Simulation summary

CuCdAlS3 (space group Cm) was studied in GGA-PBEsol, where its calculated band gap equals 0.7 eV.

Within HSE, Au3AgBi2In2 (space group Pmmm) is found to have a calculated band gap of 0.0 eV.

Within mBJ, Mg3SnSTeSe2 (space group Cm) is found to have a calculated band gap of 1.1 eV.

Within HSE, Zr3Mo2 (space group I4/mmm) is found to have a calculated band gap of 0.0 eV.